Simulation summary

MgZnO₂ (Pmc2₁) with Al replacing 3.12% of the Mg atoms, a dopant density of 6.6×10²⁰ cm⁻³, ordered alloy supercell, periodic charge-neutral doping, pristine r2SCAN lattice constants, SOC not included by TASK on r²SCAN geometries (remark: not checked against measurements) -> rms electron–impurity matrix element times supercell volume at momentum transfer 0.56 Å⁻¹, 0.78 eV from the band edge 70 eV Å³